We ran PBEsol on Nb₃CN₂ (P6₃22) and found that its density of states within about 0.4 eV of the Fermi energy is 0.342 states/eV per atom and its formation energy referenced to the P63/mmc phases of NbN and NbC is -20.79 meV/atom.
We ran PBEsol on the zincblende GaN(110) surface (20.7 Å thick film) and found that its surface formation energy is 1.94 J m-2.